DFT results

Nb$_{3}$I$_{7}$Br (Cm) / r2SCAN+rVV10 shifted to the HSE06 gap / direct-transition absorption onset at α = 10 × 10⁴ cm⁻¹ 1.12 eV
AlCo$_{2}$Hf$_{2}$ (Immm) / r2SCAN (remark: The state that began with all its spins parallel has lost its moments, and lies 2.8 meV per spin above this order in r2SCAN, which is far less than parallel spins do in the model. So its spins don't follow the model, and none of these values can be relied on) / mean combined spin moment of each Co atom and the polarization it induces 0.23 μB
V$_{2}$PdS$_{4}$ (P$\bar{1}$) / r2SCAN + spin-orbit coupling / μ$_{orb}$ of Pd (spins ∥ [0.86 1 −0.83]) -0.004 μB / μ$_{orb}$ of V (spins ∥ [0.86 1 −0.83]) -0.015 μB
FeRhAl2 (P4/mmm) / r2SCAN + spin-orbit coupling / magnetocrystalline anisotropy constant 0.022 MJ/m³ / E$_{MAE}$ 0.0072 meV per magnetic atom